Formula; Symmetry; Functional; Result
BaCsPS4; #62; r2SCAN+rVV10; "5p-projected electron count per Cs site in the occupied bands 6.0; occupied Cs 5p band center relative to the valence band maximum -7.62 eV; 5p-projected electron count per Ba site in the occupied bands 6.0; occupied Ba 5p band center relative to the valence band maximum -11.98 eV; 3p-projected electron count per P site in the occupied bands 2.8; 3p-projected electron count per S site in the occupied bands 4.9"
Ge2La7Pt2; #44; DFT-r2SCAN; "mean Bader charge on lanthanum atoms 1.13 e; mean Bader charge on platinum atoms -2.03 e; mean Bader charge on germanium atoms -1.91 e"
Ag4F9Ni2; #15; r2SCAN+U; cell volume per atom 14.0 Å^3/atom
La2Mg16Bi; R3m; DFT-r2SCAN; cell volume per atom 25.0 Å^3/atom
MgPdCuAl; F-43m; DFT-r2SCAN; DOS at E_F 0.28 per eV per atom
CaIrSi; #62; DFT-r2SCAN; "Fermi-level DOS including spin-orbit effects 0.41 per eV per atom; binding energy per atom relative to free atoms (SOC included) 5.21 eV per atom"
CdCsPmSe3; #63; r2SCAN+rVV10; "mean Cs Bader volume 38.3 Å3; mean Pm Bader volume 19.2 Å3; mean Cd Bader volume 20.3 Å3; mean Se Bader volume 38.2 Å3"
Ta2Pd3S8; Pbam; DFT-r2SCAN; calculated energy band gap 1.05 eV
HfZrSb; I4/mmm; DFT-r2SCAN; "5d-projected electron count per Hf site in the occupied bands 3.1; band center ε_5d − E_F of occupied Hf states -2.19 eV; 4d-projected electron count per Zr site in the occupied bands 3.3; band center ε_4d − E_F of occupied Zr states -1.68 eV; 5s-projected electron count per Sb site in the occupied bands 1.4; band center ε_5s − E_F of occupied Sb states -10.57 eV"
Zr2AsS2; R-3m; r2SCAN+rVV10; band center ε_3p − E_F of occupied S states -3.69 eV
CaLaPt2As2; P-3m1; DFT-r2SCAN; "absolute value of eQV_zz/h at the lanthanum nucleus 6.89 MHz; highest nuclear quadrupole resonance frequency of lanthanum 1.48 MHz; electric field gradient (EFG) V_zz at arsenic nuclei -12.3 ×10²¹ V/m²; arsenic electric field gradient (EFG) asymmetry parameter 0.00; absolute value of eQV_zz/h at the arsenic nucleus 92.1 MHz; highest nuclear quadrupole resonance frequency of arsenic 46.1 MHz"
Pt9TaZn2; #123; DFT-r2SCAN; resistivity–mean free path product along the worst axis 17.9 ×10⁻¹⁶ Ω m²